With LDA, we obtain for ordered Mg0.5Hg0.25Zn0.25Te0.25S0.75 (space group Cm) (remark: doubtful: it includes the strain energy of another functional's geometry) an alloy formation enthalpy from the I-42m parent compounds Mg2HgZnS4 and Mg2HgZnTe4 of 28.32 meV/atom.